Task: estimate the r2SCAN + transition-state theory result for an O vacancy in amorphous In-Ga-Zn oxide (In:Ga:Zn = 1:2:1) (171-atom sample no. 4) (remark: a learned potential made the glass; not checked against measurements; corrected for the glass's own relaxation).
Answer: log₁₀(D / cm² s⁻¹) at 100 °C for EF = E_CBM, including trapping at q = 0 -27.1, log₁₀(D / cm² s⁻¹) at 200 °C for EF = E_CBM, including trapping at q = 0 -21.7, log₁₀(D / cm² s⁻¹) at 300 °C for EF = E_CBM, including trapping at q = 0 -18.2 and log₁₀(D / cm² s⁻¹) at 400 °C for EF = E_CBM, including trapping at q = 0 -15.7

Task: estimate the ωB97X-D3(BJ) result for gaseous Ru(C6H6)(cod)⁻ (doublet, anion of: (benzene)(1,5-cyclooctadiene)ruthenium) (remark: the ion is at best metastable).
Answer: vibrational zero-point energy 7.681 eV

Task: estimate the binary-encounter-Bethe (BEB) theory on Hartree-Fock orbitals with an ωB97M-V threshold result for gaseous SiH2(PH3) (name: dihydrido(phosphine)silicon) (remark: not checked against measurements).
Answer: Maxwell-averaged electron ionisation rate coefficient ⟨σv⟩ at Te = 2 eV 8e-16 m³/s, Maxwell-averaged electron ionisation rate coefficient ⟨σv⟩ at Te = 3 eV 4.5e-15 m³/s, Maxwell-averaged electron ionisation rate coefficient ⟨σv⟩ at Te = 5 eV 2.2e-14 m³/s and Maxwell-averaged electron ionisation rate coefficient ⟨σv⟩ at Te = 10 eV 8.8e-14 m³/s

Q: What does r2SCAN+rVV10 give for Pca2₁ HfO2 with 37.5% Ce on the cation sites (zero stress, one Hf20Ce12O64 SQS supercell, coherent switching, oxygen moving across the cation planes, Pbcm pathway) (remark: this method missed its lab check; the polar phase is strongly distorted; real films switch at far lower fields)?
A: The intrinsic coercive field from max. dE/dP along the path, forward switching is 12.6 MV/cm and the intrinsic coercive field from max. dE/dP along the path, backward switching is 13.2 MV/cm.

Q: What does RPBE on r2SCAN+rVV10 geometries give for an orthorhombic (Pca2_1) Hf0.5Zr0.5O2(001) ferroelectric capacitor with Ti-terminated TiN(111) electrodes at zero bias (thickness: 8 cation planes, alloy: ordered, electrodes: TiN (B1) strained to the film, model: abrupt single-domain, P reference: cubic fluorite) (remark: the same calculation in r2SCAN+rVV10 missed its lab check; includes any change in the interface's bonding)?
A: The change in electron barrier height on polarisation reversal (pointing away from the electrode minus towards it) is 0.30 eV.

Task: estimate the scalar-relativistic ωB97M-V result for an isolated pair of neutral Fe and Cs atoms (lowest electronic state found, classical scattering by the repulsive part of the potential, by centre-of-mass energy) (remark: not checked against measurements).
Answer: transport cross-section σtr at E = 100 eV 4.39 Å², transport cross-section σtr at E = 300 eV 2.77 Å², transport cross-section σtr at E = 1000 eV 1.52 Å² and transport cross-section σtr at E = 3000 eV 0.803 Å²

Q: What does HSE06 on r2SCAN geometries give for the (111)-plane intrinsic stacking fault in a random Cd0.25Zn0.75Te solid solution with the zinc blende structure (no segregation) (remark: the same calculation in r2SCAN missed its lab check)?
A: The stacking-fault energy γSF is 15.0 mJ/m².

Q: What does HSE06 on r2SCAN geometries give for an O atom (bonded to 1 In and 2 Ga; 3.67 Å from the defect) at an O vacancy (charge 0; the missing O was bonded to 1 Ga and 2 Zn; nearest metals Ga at 1.5 Å, Zn at 1.7 Å, Zn at 1.9 Å, Ga at 2.7 Å and Ga at 2.7 Å) in amorphous InGaZnO4 (cooled at 270 K/ps) (remark: such values missed their lab check; a learned potential made the glass; includes a lasting rearrangement of the glass)?
A: The ¹⁷O quadrupole coupling C_Q (eQV_zz/h) is 5.82 MHz.

Q: What does transition-state theory with Eckart tunneling on PBE0-D3(BJ)//ωB97X-D3(BJ) give for the gas-phase abstraction Ni(EtCp)2 + H → Ni(cyclo[C(CHCH3)CHCHCHCH])(EtCp) + H2 (remark: not checked against measurements)?
A: The log10(k∞/cm³ molecule⁻¹ s⁻¹) at 100 °C is -18.0, the log10(k∞/cm³ molecule⁻¹ s⁻¹) at 200 °C is -16.7, the log10(k∞/cm³ molecule⁻¹ s⁻¹) at 300 °C is -15.7 and the log10(k∞/cm³ molecule⁻¹ s⁻¹) at 400 °C is -15.1.

Task: estimate the r2SCAN+rVV10 result for the reaction O-H* + Ru(tmm)(CO)3 → O-Ru(CO)3(tmm·H)* (Ru(tmm)(CO)3 = tricarbonyl(trimethylenemethane)ruthenium) at a full inhibitor layer of aniline (bound by aniline + OH* → C6H6N* + H2O; 4.2 per nm²), less one molecule per cell, on Cu2O(100) with a bridging OH density of 5.6 nm⁻², as a model of the native oxide on Cu (in-plane cell area 1.43 nm²) (remark: not checked against measurements).
Answer: reaction energy to the adsorbed products, relative to the separated reactants 0.39 eV

Q: What does r2SCAN+rVV10//rev-vdW-DF2 give for the reaction CH2N* → CH2* + N* on Si/Ti-terminated C54-TiSi2(131) (axes a < b < c) (remark: not checked against measurements)?
A: The ΔrE for separately adsorbed species is -0.66 eV.

Q: What does r2SCAN ΔSCF on r2SCAN+rVV10 geometries give for an Al atom (in C2H6Al; bonded to 2 C, and to F of the surface) of reacted AlMe3 (split into C2H6AlF (with F from the slab, with no bond to the surface) and CH3 (on Si)) on β-Si3N4(0001) with 6.0 F and 6.0 NH per nm² (at a coverage of 0.67/nm²) (remark: its lab check passed, but had no case like this; its calibration, in a metal, may not carry over; other products may be lower)?
A: The Al 2p3/2 XPS binding energy referred to the vacuum level of the surface before adsorption and calibrated to a single measured peak is 79.76 eV.

Task: estimate the scalar-relativistic PBE0 result for an isolated neutral N–Cl atom pair (lowest potential curve found, separated-atom asymptote set to zero) (remark: not checked against measurements).
Answer: pair interaction energy at an interatomic distance of 1.4 Å -2.268 eV

Q: What does harmonic transition-state theory on r2SCAN+rVV10//rev-vdW-DF2 give for the reaction BHCl* → BH* + Cl* on Cu(111) (remark: the same calculation in rev-vdW-DF2 missed its lab check on barriers)?
A: The log₁₀ of the forward rate constant kf (s⁻¹) at 200 °C is 8.2, the log₁₀ of the forward rate constant kf (s⁻¹) at 300 °C is 9.0, the log₁₀ of the forward rate constant kf (s⁻¹) at 400 °C is 9.6 and the log10 of the reverse rate coefficient in s⁻¹ per surface site at 300 °C, for unit coverages of the reacting species is 8.0.

Q: What does optB88-vdW//r2SCAN+rVV10 give for tetrakis(dimethylamido)molybdenum adsorbed on a full inhibitor layer of butanethiol (bound by BuSH → C4H9* + S* + ½ H2; 2.7 per nm²) on bare W(110) (1.48 nm² cell) (remark: not checked against measurements)?
A: The molecular adsorption energy (negative if bound) is -1.18 eV.

Task: estimate the scalar-relativistic r2SCAN result for an isolated neutral Cl–Br atom pair (lowest state found, positive when the dipole vector (− to +) points toward Br).
Answer: dipole at 0.2 Å internuclear separation -1.34 D, dipole at 0.25 Å internuclear separation -2.38 D, dipole at 0.3 Å internuclear separation -2.79 D, dipole at 0.35 Å internuclear separation -3.44 D, dipole at 0.4 Å internuclear separation -1.87 D and dipole at 0.45 Å internuclear separation -2.30 D

Q: What does r2SCAN+rVV10 give for the reaction Si-C + H2 → Si-H + H-C of one molecule with one Si-C bond in amorphous SiBCN (hydrogen content 8 at.%, cell composition Si28B24N54C8H10) (activated complex formed at one 1.9 Å bond taken as typical, where the attacked silicon bonds to 3 N and 1 C and the departing carbon to 2 B and 2 Si, making angles of 99°, 107° and 119° with the bond) (remark: the glass is a bond-switching model; other bonds change too)?
A: The q_Bader(attacked Si) is 3.01 e, the atoms-in-molecules (AIM) net charge of the leaving carbon is -2.44 e, the q_Bader(attacking H of the molecule) is -0.40 e and the Bader charge on the transferred H atom is 0.05 e.

Q: What does HSE06 give for Sn on Ga's site with added H near the interface of amorphous HfO2 on amorphous InGa3Zn2O8 (1.4 Å into the amorphous InGa3Zn2O8 from interface 1) (remark: one site in one model; one charge is only metastable; the passivant doesn't stay bonded at the defect; includes a wider rearrangement of the stack; this method missed its lab check)?
A: The Et − Ev (+2/+1), a-InGa3Zn2O8 is 4.63 eV and the Et − Ev (+2/0), a-InGa3Zn2O8 is 3.89 eV.

Task: estimate the PBEsol result for Cl on Si's site in ZrSi2 (Cmcm) (the 4c Si site whose nearest neighbor is Si at 2.60 Å) (remark: not checked against measurements).
Answer: formation energy above that of the most favorable Cl site, at the Zr-rich extreme where the formation energy of a native defect falls to zero 0.00 eV, formation energy above that of the most favorable Cl site, at the Si-rich extreme where the formation energy of a native defect falls to zero 0.21 eV and formation energy relative to the most stable Cl site, at the midpoint of the chemical potential range 0.00 eV

Q: What does r2SCAN give for dissolved Zn in Ti5Si3 (P63/mcm) (rich limits set by the pure elements or spontaneous vacancies, ignoring other compounds) (remark: this method missed its lab check)?
A: The Q (V_Ti mechanism, equilibrium, Ti-rich, from the most stable site) is 7.39 eV and the activation energy for Ti-vacancy-mediated diffusion at equilibrium under Si-rich conditions, referenced to the most stable site is 3.92 eV.

Task: estimate the PBEsol ΔSCF on r2SCAN+rVV10 geometries result for an F atom (bonded to W, and to Al of the surface; F-W 2.07 Å, F-surface Al 1.86 Å; one of 2 alike) of intact adsorbed WF6 on bare (110) face of NiAl (at a coverage of 1.08/nm²) (remark: not checked against measurements; partly dissociated, with a bond stretched by over 18%; may be in another magnetic state; at best metastable, as a reacted form is lower).
Answer: F 1s XPS chemical shift referenced to F bonded to W in the free WF6 molecule after addition of the adsorbate-free surface's work function -3.28 eV

Task: estimate the PBEsol on r2SCAN+rVV10 geometries result for the 8-formula-unit SrTiO3 perovskite supercell with 4 Y substituted for Sr and 4 Al for Ti (one quasirandom arrangement, vanishing stress tensor, sp. gr. P1, pseudocubic directions labeled so that a ≤ b ≤ c) (remark: not checked against measurements).
Answer: site-averaged aa component of the O Born effective charge tensor -2.66 e, bb component of the Born effective charge tensor averaged over O sites -2.68 e and avg. O Born effective charge (BEC, cc component) -2.61 e

Q: What does rev-vdW-DF2 give for SiH2Br2 adsorbed on Si-terminated HfSi(210) (axes b < c < a) (remark: some starts fell apart, so it may be short-lived)?
A: The shortest adsorbate-to-substrate Br–Hf bond distance is 2.69 Å, the shortest adsorbate-to-substrate Si–Hf bond distance is 2.63 Å, the shortest adsorbate-to-substrate H–Hf bond distance is 1.96 Å, the length of the longest Br-Si bond within the adsorbed species is 2.61 Å and the length of the longest Si-H bond within the adsorbed species is 1.65 Å.

Task: estimate the HSE06 ΔSCF on r2SCAN+rVV10 geometries result for an F atom (bonded to Si; F-Si 1.63 Å) of intact adsorbed SiF4 on amorphous Al2O3 bearing 7.2 OH groups per square nanometer (at a coverage of 0.90/nm²) (remark: its lab check passed, but had no case like this; one small patch, and a learned potential made the glass; the surface is metastable, as it has a lower form; a bond of the surface opens).
Answer: F 1s XPS binding energy referred to the vacuum level of the surface before adsorption and calibrated to a single measured peak 691.20 eV

Task: estimate the RPBE result for an unsaturated bond on a Si atom bonded to three other Si atoms, close to the interface of HfO2 on Si(001) (0.6 Å into the Si from interface 1, the upper (001) face of Si against HfO2, total charge 0, reaction: Si• + H2O → Si-OH + H) (remark: one path at one site in one model; the released atom ends up bonded, not free; an end point may not be fully relaxed; not checked against measurements).
Answer: energy of the reaction-path starting point relative to the neutral dangling bond and H2O at infinite separation 0.67 eV and formation energy of the final state from the neutral dangling bond and gas-phase H2O 0.74 eV

Q: What does rev-vdW-DF2 give for CH3NC(CH3)NC* dissociation to CH2NC(CH3)NC* + H* at the (0001) surface of ruthenium?
A: The d(C–H) at the transition state for the bond being cleaved is 1.55 Å, the imaginary frequency of the transition state (magnitude, rigid slab) is 935 cm-1, the net charge on the adsorbate at the saddle point (Bader partitioning) is -0.77 e and the ZPE correction to the forward barrier is -0.16 eV.

Task: estimate the r2SCAN result for Al (Fm-3m) (under a constant hydrostatic pressure of 4 GPa, in tension along [100], other stresses relaxed, stress and strain counted from the hydrostatic state).
Answer: lateral strain ε_lat normal to the plane containing the load axis and [010] at 15% longitudinal tensile strain -3.1 % and lateral strain ε_lat normal to the plane containing the load axis and [010] at 17.5% longitudinal tensile strain -3.5 %

Task: estimate the scalar-relativistic CCSD(T) result for an isolated neutral Kr–Zr atom pair (for the lowest-energy unrestricted determinant found) (remark: unlike r2SCAN's).
Answer: difference between the numbers of majority- and minority-spin electrons at 2.6 Å 2, difference between the numbers of majority- and minority-spin electrons at 2.8 Å 2 and difference between the numbers of majority- and minority-spin electrons at 3 Å 2

Q: What does binary-encounter-Bethe (BEB) theory on Hartree-Fock orbitals with an ωB97M-V threshold give for gaseous SnOI (name: iodooxotin) (remark: not checked against measurements)?
A: The total EI cross section (70 eV) is 10.2 Å², the total EI cross section (100 eV) is 9.43 Å², the total EI cross section (200 eV) is 7.04 Å², the total EI cross section (500 eV) is 3.96 Å² and the total EI cross section (1000 eV) is 2.36 Å².

Task: estimate the transition-state theory on HSE06-D3(BJ)//r2SCAN+rVV10 result for H2O adsorbed on a full inhibitor layer of acetylacetone (enol) (bound by Hacac + OH* → C5H7O2* + H2O; 2.0 per nm²) on amorphous TiO2 surface bearing 4.1 OH groups per nm² (in-plane cell area 1.46 nm²) (remark: r2SCAN+rVV10 missed its lab check on layers' densities and losses; one patch of a glass that a learned potential made).
Answer: Arrhenius activation energy of molecular desorption at 250 °C 0.56 eV, log10 k_des (k_des in s⁻¹) for desorption of the intact molecule at 150 °C 9.2, log10 k_des (k_des in s⁻¹) for desorption of the intact molecule at 250 °C 10.5, log10 k_des (k_des in s⁻¹) for desorption of the intact molecule at 350 °C 11.3 and log10 k_des (k_des in s⁻¹) for desorption of the intact molecule at 450 °C 11.9

Q: What does HSE06 on r2SCAN+rVV10 geometries give for a free-standing (-101) slab of monoclinic (P21/c) ZrO2 with 8 cation layers (NH substituted for O on both faces, 3 per face per 35 Å² cell) (remark: this method missed its lab check; sensitive to the arrangement of H; the k-mesh can miss a band edge)?
A: The ionization energy from the bulk VBM averaged over both surfaces is 6.11 eV.

Task: estimate the HSE06 on r2SCAN geometries result for an O atom (bonded to 3 In at 2.06 to 2.14 Å) in amorphous oxide of In and Ga in the atomic ratio 3:1 (pristine, quenched model 3) (remark: such values missed their lab check; a learned potential made the glass).
Answer: ¹⁷O quadrupole coupling C_Q (eQV_zz/h) 3.96 MHz